DFT results

Calculations on B at the Σ5 (001) twist grain boundary in fcc Cu (one solute atom per 0.64 nm²) with r2SCAN (remark: not checked against measurements) yield a free-surface segregation energy from an interstitial site in bulk Cu (negative if bound) (solute at its most stable site on either fracture surface) of -0.93 eV.

Calculations on a Ga atom (bonded to 4 O; 3.10 Å from the defect) at interstitial H (charge -1; as H on metal; nearest metals Ga at 1.6 Å, Ga at 2.0 Å, Ga at 2.5 Å, Ga at 3.1 Å and Zn at 3.4 Å) in Ga-Zn-O in the amorphous phase (Ga:Zn at. ratio 2:1) with LAK on r2SCAN geometries (remark: such values missed their lab check; a learned potential made the glass; usually not the lowest form at this charge) yield a quadrupole coupling C_Q of ⁷¹Ga of -13.2 MHz.

Calculations on polar Pca2₁ HfO2 with cation-site Al and anion-site H fractions of 3.12% and 1.56% respectively (stress-free, one Hf31AlO63H SQS, homogeneous ferroelectric reversal, oxygen shifting across the cation planes via the Pbcm phase) with r2SCAN (remark: not checked against measurements) yield a switching barrier of 176.1 meV per formula unit, an energy of the reversed state relative to the start, with the dopants left in place of 16.6 meV per formula unit and a spontaneous polarization (half the charge switched along c) of 72.2 μC/cm².

With r2SCAN+rVV10, we obtain for the band of the rock of CH3 bonded to Ga (mixed with the Ga-O stretch of OH bonded to Ga; the lower in wavenumber of 2 such; 2 modes per cell) at the reacting site before the step O-GaMe2* + H2O → O-GaMe(OH)* + CH4 (earlier: GaMe3 binds at O-H and loses Me as CH4) on amorphous InGaZnO4 surface carrying 6.9 × 10¹⁴ OH/cm² (simulation cell of 1.2 nm²) (remark: not checked against measurements; one small patch, and a learned potential made the glass) an infrared intensity (per cell, field normal to the surface) of 4.7 km/mol.

With ωB97M-V/SMD//B3LYP-D4 with no outer waters, we obtain for the aqueous conversion of [WF(OH)4(H2O)]⁻ (octahedral, triplet) to [WF(OH)4]⁻ (trigonal bipyramidal, triplet) (atom balance closed with H2O(liq)) (remark: not checked against measurements) a standard Gibbs energy change at 25 °C of 0.1 kJ/mol.

Calculations on an ordered monolayer of the amine C18H39N (R-NH2 → RNH2*, R = octadecyl) on uncoated rutile-phase GeO2(110) with rev-vdW-DF2 (remark: not checked against measurements; sensitive to the slab's thickness; a small difference, which magnifies errors) yield a reaction energy per added molecule (on going from 2.80 to 3.74 per nm², negative if favourable) of -2.2 eV.

Calculations on an In atom (bonded to 5 O at 2.05 to 2.18 Å) in amorphous In-Zn oxide (In:Zn = 2:1) (defect-free, quenched sample 4) with HSE06 on r2SCAN geometries (remark: such values missed their lab check, which had only other elements; a learned potential made the glass) yield a quadrupole coupling C_Q of ¹¹⁵In of -144 MHz.

Calculations on a Ga atom (bonded to 4 O; 3.30 Å from the defect) at interstitial H (charge -1; as a hydroxyl; nearest metals Ga at 2.3 Å, In at 2.7 Å, In at 2.8 Å, In at 3.1 Å and Ga at 3.2 Å) in amorphous In-Ga-Zn oxide (In:Ga:Zn = 2:3:1) with r2SCAN (remark: such values missed their lab check; a learned potential made the glass; it may ionize in a larger cell; metals trap two of the electrons, and in HSE06 such forms are almost never as stable as charge +1) yield a quadrupole coupling C_Q of ⁷¹Ga of 18.9 MHz and a field-gradient asymmetry η of 0.45.

With HSE06, we obtain for a substitutional Pd impurity at the Si site (PdSi) in 4H-silicon carbide (4H polytype, charge 0, spin 1, on the hexagonal site of Si, about Cs symmetry, nucleus: C with 3 Si at 1.86 to 1.89 Å and 1 Pd at 2.03 Å, 2.03 Å from the atom with the most spin, mean of 2 alike) (remark: the ground state is unsure) an isotropic ¹³C hyperfine coupling a of 6.59 MHz, an axial ¹³C hyperfine coupling b (A∥ = a + 2b) of 5.38 MHz, a net spin on the atom (in its Voronoi cell) of 0.130 electrons, a net s spin on the atom (in its PAW sphere) of 0.004 electrons and a net p spin on the atom (in its PAW sphere) of 0.063 electrons.

With PBEsol on HSE06 geometries, we obtain for C on O's site next to interstitial K in α-quartz SiO2 in P3221 (charge 0, spin 1/2, about C1 symmetry, nucleus: O with 2 Si at 1.61 to 1.62 Å, 2.78 Å from the atom with the most spin) an isotropic ¹⁷O hyperfine coupling a of -2.10 MHz, an axial ¹⁷O hyperfine coupling b (A∥ = a + 2b) of -6.21 MHz, a quadrupole coupling eQVzz/h of ¹⁷O of -4.86 MHz and a net spin on the atom (in its Voronoi cell) of 0.037 electrons.

With r2SCAN+rVV10, we obtain for initially clean NiSi(010) (Pnma setting, b the shortest axis) after adsorption of 28.3 O/nm² (cell area 1.13 nm²) (remark: a rebuilt layer, which a real surface needn't reach; from a provisional projection; r2SCAN+rVV10's magnetism here may be an artefact; the starting surface has a lower form) a mean ICOHP of the intact back bonds to Si before the modification (surface Ni bonded to 1 O of the added atoms) of -1.99 eV and a mean ICOHP of the intact back bonds to Si after the modification (surface Ni bonded to 1 O of the added atoms) of -2.60 eV.

Calculations on an SnS-type monolayer of Si2STe (Si and S above, Si and Te below) (in a form with no polar shift, on the polar form's lattice) with r2SCAN+rVV10 (remark: not checked against measurements; the gap closes away from the polar form, so it's sensitive to the k-mesh) yield an energy relative to the polar form of 752.08 meV per 4-atom cell.

With rev-vdW-DF2, we obtain for SiH3Cl* dissociation to SiH2Cl* + H* on the (111) face of Si-terminated CoSi2 carrying 6.3 CH2CHCH2 per nm² (A = 1.12 nm²) (remark: the barrier may be too high, as the path starts above the reactants' lowest state; the surface itself rearranges; the layer rearranges into a higher form than its reference, and a lower one may exist; the search may have missed a lower arrangement of the layer; a lower path may have been missed; DFT didn't follow the whole path) a Si-H distance in the transition state (breaking bond) of 1.79 Å, a magnitude of the transition state's imaginary frequency (rigid slab) of 892 cm-1, a net Bader charge on the adsorbate in the transition state of -0.29 e and a zero-point correction to the forward barrier of -0.04 eV.

Calculations on a surface O atom (bonded to H and Zr, and to Si of the adsorbate; 0.9 Å above the adsorbate-free surface's top heavy atom) beside intact adsorbed SiH3(NiPr2) on hydroxylated monoclinic ZrO2(-111) surface (4.5 bridging OH/nm²) (coverage = 0.75/nm2) with r2SCAN+rVV10 (remark: a bond of the surface opens) yield a bond length O-H of 0.96 Å, a bond length O-Zr of 2.22 Å and a bond length O-Si (to the adsorbate) of 1.83 Å.

Calculations on the band of the bend of OH bonded to Al and Hf (the higher in wavenumber of 2 such; one mode per cell) at the reacting site after the step O-H* + HfCl4 → O-HfCl3* + HCl on α-Al2O3(1-102) (hydroxylated, terminal OH: 4.1 nm⁻², bridging OH: 4.1 nm⁻²) (simulation cell of 1.2 nm²) with rev-vdW-DF2 (remark: not checked against measurements; the product may have lower forms) yield an infrared intensity (per cell, field normal to the surface) of 31 km/mol.

Calculations on Sr on Hf's site in HfZrO4 in Pc (net spin 1 μB at charge +1 and 0 μB at charge 0) with HISS (remark: the same atoms are lower as another defect; the host also self-traps holes; such barriers missed their lab check, and real ones can be far lower) yield a classical capture barrier from the configuration-coordinate curves (hole capture at charge 0) of 0.01 eV and a Marcus capture barrier (hole capture at charge 0) of 0.01 eV.